First-principles data

r²SCAN gives rhombohedral TiTaCN (space group No. 166) a volume of 10.4 Å³ per atom.

r²SCAN gives trigonal LuCdB (space group No. 164) a net moment of 0.00 μB per atom.

r²SCAN+U gives tetragonal Tl2AgNiF5 (space group No. 123) a net moment of 0.00 μB per atom.

r²SCAN+U gives KFeF5 (space group P4/mmm) a volume of 15.8 Å³ per atom.

PBEsol predicts that cubic Ti3SbH (space group No. 221) has a volume of 13.8 Å³ per atom.

In experiments on LaCoO3 (R-3c), the density is 7.3 g/cm³ (perovskite, from unit-cell volume). PBEsol gives LaCoO3 (space group R-3c) a density of 7.56 g/cm³ and a states at Fermi level of 0.32 per eV per atom.

r²SCAN+U+rVV10 fit to orders, mean field predicts that cubic manganese(II) bromide (MnBr2) (space group No. 224) has a mean-field Néel temperature by the fit to orders of 136 K.

r²SCAN gives SrTi(BO3)2 (space group P-31c) a net moment of 0.00 μB per atom.

PBE predicts that orthorhombic TaNb2Co2Si3 (space group No. 63) has a calculated band gap of 0.00 eV.

r²SCAN predicts that tetragonal K2LaCuNbO7 (space group No. 107) has a density of 4.88 g/cm³, an energy above competing phases of 91 meV/atom, a cohesive energy of 5.24 eV/atom and a states at Fermi level of 0.23 per eV per atom.

r²SCAN+U predicts that Cr2(BO3)F3 (space group P2/c) has a volume of 9.6 Å³ per atom.

As measured, SbO2 (phase not stated) has an optical gap of 2.95 eV (UV spectroscopy). r²SCAN predicts that β-antimony tetroxide has a calculated band gap of 2.82 eV.

r²SCAN+rVV10 gives Tl2PbSnTe4 (space group I-42m) an energy of formation of -0.34 eV per atom.

r²SCAN gives Li3Al6O8 (space group P-3m1) a net moment of 0.00 μB per atom.

r²SCAN predicts that cubic U4BN3 (space group No. 221) (remark: the magnetic order is undecided) has a net moment of 0.00 μB per atom.

r²SCAN+U gives tetragonal Na2MnOF4 (space group No. 83) a volume of 13.2 Å³ per atom.

HSE06 predicts that Rb2Pd3S4 (space group Fddd) has a calculated least direct gap of 2.40 eV.

r²SCAN gives cubic Pb2CrTaO6 (space group No. 225) a magnetisation of 0.00 T.

r²SCAN gives tetragonal MnFe4Al8 (space group No. 139) (remark: the magnetic order is undecided) a largest atomic moment of 2.89 μB, a magnetisation of 0.18 T, a size of the spin polarisation at Fermi level of 5 % and a lead of parallel spins over the best other order of 0.0 meV per magnetic atom.

PBE predicts that cubic PN2 (space group No. 205) has a bulk modulus of 173 GPa.

r²SCAN+U predicts that orthorhombic LiMnFeO4 (space group No. 31) has an energy of formation of -1.90 eV per atom.

r²SCAN+D4 gives Bi3O4I (space group P4/mmm) a static permittivity of 39.6.

r²SCAN+rVV10 gives tetragonal Cs2MoBr4 (space group No. 123) an energy of formation of -1.37 eV per atom.

r²SCAN+D4 gives monoclinic NbMoO4 (space group No. 12) a net moment of 0.00 μB per atom.

PBE predicts that rhombohedral Sc2BeB5 (space group No. 166) has a volume of 9.2 Å³ per atom.

PBE predicts that orthorhombic ZrTi2B2O (space group No. 65) has an energy of formation of -1.45 eV per atom.

r²SCAN gives hexagonal LaOs3Si2 (space group No. 191) a volume of 16.9 Å³ per atom.

r²SCAN+U gives orthorhombic LaBiNi2O6 (space group No. 26) a largest atomic moment of 1.43 μB, a magnetisation of 0.20 T, a size of the spin polarisation at Fermi level of 100 % and a lead of parallel spins over the best other order of 36 meV per magnetic atom.

r²SCAN gives monoclinic Ba2Mn2CP2 (space group No. 12) a density of 4.57 g/cm³, an energy above competing phases of 73 meV/atom, a cohesive energy of 4.33 eV/atom and a states at Fermi level of 0.19 per eV per atom.

PBE gives cubic Sc3Zr (space group No. 221) a density of 3.93 g/cm³, an energy above competing phases of 51 meV/atom, a cohesive energy of 4.60 eV/atom and a states at Fermi level of 1.61 per eV per atom.

r²SCAN gives gamma-Fe2SiO4 (space group Fd-3m) (element: Fe) a range of the isomer shifts of ⁵⁷Fe's sites of 0.00 mm/s and a quadrupole splitting of ⁵⁷Fe of 2.60 mm/s.

r²SCAN+U gives tetragonal CsBa2Fe2F11 (space group No. 139) an energy of formation of -3.33 eV per atom.